DFT results

* tetragonal ordered GaAs<sub>0.8</sub>Sb<sub>0.2</sub> (I-4m2), neutral antimony antisite on the gallium site (Sb<sub>Ga</sub>) (site 2 of 3), 30 atoms per supercell, pure elements as reference: DFT (LDA) (remark: doubtful: it includes the strain energy of another functional's geometry) defect formation energy 2.21 eV
* tetragonal Zn<sub>4</sub>MgSr<sub>2</sub>Si<sub>3</sub> (P-4m2), neutral nitrogen interstitial (N<sub>i</sub>), 30 atoms per supercell, pure elements as reference: DFT (PBEsol) defect formation energy -0.06 eV
* triclinic Sn<sub>2</sub>SiGe<sub>3</sub> (P1), neutral germanium vacancy (V<sub>Ge</sub>) (site 2 of 6), 24 atoms per supercell, pure elements as reference: PBEsol+SOC (remark: doubtful: it includes the strain energy of another functional's geometry) defect formation energy 1.89 eV
* monoclinic NbTiZrN<sub>3</sub> (C2/c), neutral niobium antisite on the zirconium site (Nb<sub>Zr</sub>), 36 atoms per supercell, pure elements as reference: hybrid DFT (HSE06) (remark: doubtful: it includes the strain energy of another functional's geometry) defect formation energy 1.40 eV